Simulation summary

HISS run on a C dangling bond (backed by three Si) near the interface of SiO2 on the polar faces of 4H-SiC (model 3), 0.8 Å into the 4H-SiC from interface 2, the C face, (000-1), of 4H-SiC against SiO2, total charge 0, reaction: C• + H2 → C-H + H (remark: one path at one site in one model; the same calculation in HSE06 missed its lab check) finished: forward reaction barrier = 0.30 eV, activation energy for the reverse reaction, E_a,r = 0.37 eV, ΔE_rxn = -0.07 eV